DFT results

| Formula | Symmetry | Case | Theory | Remark | Result |
|---|---|---|---|---|---|
| ordered MgVI0.5Br3.5 | Cm | - | HSE06+D3(BJ) | not the ground state | net magnetic moment μ 0.50 Bohr magnetons per atom |
| AgPtZr | I4mm | constrained to the TiPtAg lattice | DFT-HSE06 | - | density of states N(E) averaged over approximately EF ± 0.2 eV 0.278 states/eV per atom; mean carrier speed at the Fermi energy 6.934 10⁵ m/s |
| BaSe2 | C2/m | - | DFT-PBEsol | doubtful: the k-mesh, or the interpolation on it, may be too coarse | average nearest-neighbor distance 2.820 angstrom |
| FeCr3Mo2 | R-3m | pressurized to 4 GPa | DFT-HSE06 | - | density of states N(E) averaged over approximately EF ± 0.2 eV 0.696 states/eV per atom |